Simulation summary

crystal	symmetry	case	functional	remark	result	measured
NaKTe(001) surface	No. 62	13.9 Å film	DFT (LDA)	-	electron affinity 2.01 eV	-
tetragonal KSbF6	No. 132	-	SCAN	doubtful: it includes the strain energy of another functional's geometry	formation energy per atom -2.76 eV/atom	-
alpha-GaLiO2	-	nitrogen atom occupying an oxygen lattice site (N_O), 1 in 14	WC	-	net spin magnetic moment per cell 1 μB; maximum atom-resolved spin moment 0.529 μB	-
Tl	P63/mmc	neutral B interstitial, under -1% of biaxial strain in the (0001) plane, 36-atom cell	DFT-r2SCAN	doubtful	near-Fermi-level density of states (DOS, window half-width ≈ 0.4 eV) 0.412 states/eV per atom	-
ZnMg2Be2O5	No. 44	-	MACE-MPA-0+D3(BJ) (machine-learned potential)	-	polycrystalline shear modulus in the Voigt-Reuss-Hill approximation 62.02 GPa; polycrystalline Young's modulus (Hill) 161.8 GPa; highest Γ-point phonon frequency of the simulation cell 831.8 cm⁻¹; E_mix (ref. Be2Zn3O5 and Be2Mg3O5, both Imm2) -11.00 meV/atom; isotropic Poisson ratio (VRH) 0.304; longitudinal sound velocity vl (polycrystalline) 7.770 km/s	-
L12 FeNi3(111) surface	-	6.0 Å film	DFT-PBEsol	-	magnetic moment per atom 1.27 Bohr magnetons per atom	-
WNb7	No. 229	-	MACE-MPA-0 (machine-learned potential)	-	formation energy per atom -0.02 eV/atom	-
Ga	No. 64	substitutional silicon (Si_Ga), 1 in 32	DFT-PBEsol	-	avg. dopant–NN distance (7 neighbors) 2.649 Å; ΔV_atom/V_atom -0.258 %	-
Al4PN3	No. 215	-	DFT-PBE	-	bulk modulus K 145 GPa	-
AlGa2P2As(010) surface	No. 8	7.8 Å film	DFT-PBEsol	-	VBM depth below vacuum 5.36 eV	-
Hf2TiSnO8	Immm	neutral O vacancy (next to 1 Hf, 1 Sn and 1 Ti), 24-atom cell, from the pure elements	DFT-PBEsol	-	defect formation enthalpy ΔHf 3.93 eV	-
Sc2InN3	P-3m1	C substituting for N (next to 6 Sc), 1 in 12	DFT-PBEsol	-	unit-cell edge length a 3.226 Å; cell length c 7.804 Å; avg. dopant–NN distance (6 neighbors) 2.278 Å; ΔV_atom/V_atom 0.950 %	-
cubic TaKO3	-	neutral vacant oxygen site (Va_O), 35-atom cell	DFT-PBE	doubtful: the moment doesn't fit the electron count, so bands are partly filled on this k-mesh	net spin magnetic moment per cell 1.327 μB; maximum atom-resolved spin moment 0.055 μB	-
beta-SnTe(001) surface	-	9.4 Å film	PET-OMat-S (machine-learned potential)	-	surface energy 0.17 J m-2	-
AlSb	F-43m	(110) surface, 13.1 Å film	DFT-PBEsol	-	calculated energy band gap 0.58 eV	bulk AlSb (sphalerite, F-43m): band gap 1.58 eV (300 K, indirect)
Ga2AlP3	P3m1	(11-20) surface, 3.8 Å film	PET-MAD-S 1.6 (machine-learned potential)	-	surface energy 0.75 J m-2	-